{"formula": "adsorbed cyclo-C(CHC)CCCHCHCH on the (10-11) surface of ruthenium", "xc": "rev-vdW-DF2", "shortest bond from adsorbate C to surface Ru [Å]": 1.96, "longest C-C bond length within the adsorbate [Å]": 1.47}